## Au14ZnIn (P4/mmm), Pd substituting for Au (site 2 of 5), 1 in 28
HSE06 results
density of states within about 0.4 eV of the Fermi level: 0.274 states/eV per atom

## Nb₃SnS₆ (P6₃22, hexagonal)
AM05 results
density of states within about 0.4 eV of the Fermi level: 0.340 states/eV per atom

## Ag₆ZnGa (P4/mmm, tetragonal), neutral v_Zn center, 32-atom cell
SOGGA results
density of states within about 0.4 eV of the Fermi level: 0.302 states/eV per atom

## YZr₃N₄ (Cmmm, orthorhombic)
BEEF-vdW results
density of states within about 0.4 eV of the Fermi level: 0.295 states/eV per atom

## NiAu₂Zn (P4/mmm, tetragonal), neutral Au_Zn center, 32-atom cell
N12 results
density of states within about 0.4 eV of the Fermi level: 0.450 states/eV per atom

## AuAl (Pnma), Zn substituting for Al, 25% Zn
N12 results
density of states within about 0.4 eV of the Fermi level: 0.241 states/eV per atom

## Mg4La5Al (P4/mmm), neutral Mg-on-Al antisite, 40-atom cell
optB88-vdW results
density of states within about 0.4 eV of the Fermi level: 0.961 states/eV per atom

## Ti₂TaRu₆Al₃ (P3̄m1, trigonal), neutral v_Al center (site 1 of 2), 36-atom cell
r²SCAN+D3(BJ) results
density of states within about 0.4 eV of the Fermi level: 0.686 states/eV per atom

## Mg₂La₃In₄ (C2/m, monoclinic)
HSE06 results
density of states within about 0.4 eV of the Fermi level: 0.489 states/eV per atom

## Pt2GeSi (Pmc21), neutral Ge vacancy (site 1 of 2), 32-atom cell
HSE06 results
density of states within about 0.4 eV of the Fermi level: 0.206 states/eV per atom

## Nb₂Mo₂AlC₃ (P6₃/mmc, hexagonal), P_C center (next to 3 Mo and 3 Nb), 16.7% P
HSE06 results
density of states within about 0.4 eV of the Fermi level: 0.421 states/eV per atom

## Zr₃Pt₂AuAl₃ (P31m, trigonal), neutral Au_Zr center, 54-atom cell
BLYP results
density of states within about 0.4 eV of the Fermi level: 0.556 states/eV per atom